Computed values

Ga-doped wurtzite Al0.75Sc0.25N with Ga on 8.33% of cation sites, (0001) epitaxial film, +3% biaxial strain, alloy modeled by one Al32Sc12Ga4N48 SQS by r2SCAN meta-GGA (remark: the same calculation in r2SCAN+rVV10 missed its lab check) -> high-frequency relative permittivity ε∞ perpendicular to c 4.95, high-frequency dielectric constant parallel to the c axis 5.18
amorphous SiO2 with 4.1 OH/nm², reaction O-[C3H9Si]* + HfI4 → O-HfI3* + [C3H9Si]I at a full inhibitor layer of (dimethylamino)trimethylsilane (bound by SiMe3(NMe2) + H* → SiC3H9* + C2H7N; 2.8 per nm²), A = 1.45 nm², P = 10 Pa by transition-state theory on HSE06-D3(BJ)//r²SCAN+rVV10 (remark: not checked against measurements; one patch of a glass that a learned potential made; the slab has a lower form; with estimated vibrations) -> log10(k/s⁻¹) from the adsorbed state at 250 °C -5.2
initially bare cubic TaN(100), after replacing 7.8 N per nm² by O, removal of one surface atom as TaO2(g), 0.77 nm² cell by rev-vdW-DF2//r²SCAN+rVV10 (remark: not checked against measurements; a rebuilt layer, which a real surface needn't reach; an upper bound; the starting surface has a lower form) -> energy cost of removal at the easiest site found, with any ligands abstracted from the surface 9.01 eV
gaseous IrH2F2, name: difluorodihydridoiridium by CCSD(T)//ωB97X-D3(BJ) (remark: not checked against measurements) -> vertical ionization potential 10.25 eV, IE_ad (rearranged cation structure) 9.54 eV, VEA 1.94 eV, electron affinity (adiabatic) 2.41 eV, anion vertical electron detachment energy (VEDE) 2.77 eV
Al(CH3)3* + MoCl5* → Al(CH3)3Cl* + MoCl4* on Mo(110) by rev-vdW-DF2 (remark: this method puts whole depositions too far uphill; a pose with a barely broken bond is lower) -> ΔrE for separately adsorbed species -0.16 eV
dissociation of adsorbed CoCl2 into adsorbed CoCl and Cl on Co(0001) by RPBE//rev-vdW-DF2 (remark: it probably has a faster way to split) -> activation energy from the adsorbed reactant 0.29 eV, ETS − E(gas-phase reactant) -1.71 eV
Ce-alloyed polar Pca2₁ Hf0.5Zr0.5O2 with Ce on 6.25% of cation sites, (111) epitaxial film, -2% biaxial strain, alloy modeled by one Hf15Zr15Ce2O64 SQS by r2SCAN meta-GGA (remark: not checked against measurements) -> a lattice parameter 5.232 Å, b-axis lattice parameter 5.050 Å, lattice parameter c 5.082 Å
polar Pca2₁ ZrO2 containing Ba on 3.12% of cation sites together with compensating O-site vacancies on 1.56% of O sites, (001) thin film, in-plane biaxial strain +1%, one Zr31BaO63 quasirandom supercell, homogeneous ferroelectric switching along the polar/spacer layer-exchange path by r²SCAN+rVV10 (remark: not checked against measurements) -> transition-state energy for polarization switching, relative to the initial polar state 37.7 meV per formula unit, total energy change on polarization reversal with the dopant configuration frozen 24.2 meV per formula unit, spontaneous polarization Ps (half the switched charge along c) 45.0 μC/cm²
TiP2 (Pnma), r2SCAN structure, axes b < a < c by HSE06 + Boltzmann transport with a constant mean free path (remark: the same calculation in r2SCAN missed its lab check; so anisotropic that a polycrystal's value can lie far from the mean) -> apparent carrier concentration from the magnitude of the mean Hall coefficient at 295 K 0.465 ×10²² cm⁻³, μ_Hall/ℓ (T = 295 K, MFP ℓ in nm) 3.04 cm2/V·s
gas-phase reaction SbF3 + NH3 → SbF2(NH2) + HF by transition-state theory on r²SCAN-D4//PBE0-D3(BJ) (remark: not checked against measurements; the saddle lies below the separated products; the barrier from the reactants' complex may be much higher) -> base-10 logarithm of the per-molecule reaction rate in s⁻¹ at 200 °C and p(co-reactant) = 100 Pa 0.1, base-10 logarithm of the per-molecule reaction rate in s⁻¹ at 300 °C and p(co-reactant) = 100 Pa 0.6, base-10 logarithm of the per-molecule reaction rate in s⁻¹ at 400 °C and p(co-reactant) = 100 Pa 1.0
HCl adsorbed on Si-terminated hexagonal MoSi2(10-11) by rev-vdW-DF2 (remark: this method missed its lab check on binding energies; some starts fell apart, so it may be short-lived) -> harmonic Gibbs free energy of adsorption at 10 Pa and 200 °C 0.70 eV, harmonic Gibbs free energy of adsorption at 10 Pa and 300 °C 0.89 eV, harmonic Gibbs free energy of adsorption at 10 Pa and 400 °C 1.08 eV
gas-phase dissociation TaCl3(OEt) → TaCl2(OEt) + Cl by r²SCAN-D4//ωB97X-D3(BJ) (remark: not checked against measurements) -> D_0 4.43 eV
cyclo[CH2CH2CH2CH2CHCH]* on Ru(0001) by rev-vdW-DF2 -> shortest adsorbate-to-substrate C–Ru bond distance 2.18 Å, shortest adsorbate-to-substrate H–Ru bond distance 1.86 Å, longest C–C bond in the adsorbed species 1.54 Å, internal C-H bond length of the adsorbate 1.17 Å
baddeleyite-type hafnium(IV) oxide, Ta at an interstitial site, charge 0, spin 1/2, about C1 symmetry, nucleus: Hf with 7 O at 2.07 to 2.30 Å and 1 Ta at 2.60 Å, 2.6 Å from the atom with the most spin by HSE06 hybrid DFT (remark: hardly checked against measurements for such a metal; the orbital term is left out, and may be large; the isotropic part lacks core polarization) -> hafnium-177 hyperfine interaction tensor eigenvalue closest to zero -0.87 MHz, ¹⁷⁷Hf A-tensor eigenvalue of intermediate magnitude -10.8 MHz, ¹⁷⁷Hf principal hyperfine coupling constant (largest in magnitude) -13.3 MHz
amorphous oxide with a metal composition of In:Ga:Zn = 5:1:3, O atom (bonded to 2 In and 1 Ga; 3.45 Å from the defect) at interstitial H (charge +1; as a hydroxyl; nearest metals Zn at 2.4 Å, In at 2.5 Å, In at 2.8 Å, In at 3.0 Å and In at 3.1 Å) by LAK on r²SCAN geometries (remark: such values missed their lab check; a learned potential made the glass) -> C_Q(¹⁷O) 5.23 MHz
amorphous InGaZnO4, O atom (bonded to 1 In, 1 Ga and 3 Zn; 2.63 Å from the defect) at interstitial H (charge -1; as H on metal; nearest metals Zn at 1.7 Å, Zn at 1.8 Å, In at 2.2 Å, Zn at 2.5 Å and In at 3.2 Å) by HSE06 on r²SCAN geometries (remark: such values missed their lab check; a learned potential made the glass; usually not the lowest form at this charge) -> C_Q(¹⁷O) -2.51 MHz